Simulation summary

## cubic PtMg2 (Fm-3m)
PBEsol results
remark: without LO-TO splitting
highest zone-center phonon: 291 cm⁻¹

## SnSi4C5 (P3m1), +4.5% uniaxial strain along [11-20]
PBEsol results
hole mass (harmonic mean over directions): 0.588 m_e
energy relative to the unstrained cell: 25.49 meV/atom
uniaxial stress, positive in tension: 15.47 GPa

## rhombohedral LiInHf2O6 (R3), +2% [0001] uniaxial strain
PBEsol results
energy relative to the unstrained cell: 1.982 meV/atom
uniaxial stress, positive in tension: 2.898 GPa

## tetragonal Sr2PdHgO4 (P4/mmm)
PBEsol results
formation energy: -1.56 eV per atom